Calculated properties

O_i near the Al₂O₃/In₀.₅Ga₀.₅As(001) interface with As termination, 0.2 Å into the In0.5Ga0.5As from interface 1, the upper As-terminated (001) face of In0.5Ga0.5As against Al2O3, bonded to 1 Al + 1 As at charge +2, bonded to 1 Al + 1 As at charge 0 by HSE06 (remark: one site in one model; this method missed its lab check) => isotropic As-75 hyperfine coupling of the atom with the most spin (charge state +1) 29.2 MHz
•As≡Ga3 dangling bond with an added F, near the interface of HfO₂ on GaAs(110), 1.1 Å into the GaAs from interface 2, the lower (110) face of GaAs against HfO2 by HSE06 (remark: one site in one model; the passivant doesn't stay bonded at the defect; the defect moves or rebonds away from this site; its depth differs with its charge; this method missed its lab check) => isotropic As-75 hyperfine coupling of the atom with the most spin (charge state -1) 184.9 MHz